Calculated properties

formula  symmetry  case  functional  result
MnAlNbO5  P-1  -  r2SCAN+U  bulk modulus B 125 GPa
W3B4  Immm  -  r²SCAN  modulus of elasticity in shear 184 GPa; tensile modulus 470 GPa
Zn2GeO4  R-3  temperature: 300  Boltzmann equation in r2SCAN  average lattice thermal conductivity at 300 K from the Boltzmann transport equation with r2SCAN 4.69 W/m-K; 300 K lattice thermal conductivity (LTC) in the lowest-κ direction from r2SCAN Boltzmann transport calculations 3.56 W/m-K; highest-to-lowest directional ratio of lattice thermal conductivity κ_l at 300 K obtained by solving the BTE with r2SCAN force constants 1.96; average frequency-normalised phonon broadening at 300 K at the r2SCAN level 1.7 %
B8AsP  R3m  -  r2SCAN+rVV10  bulk modulus B 185 GPa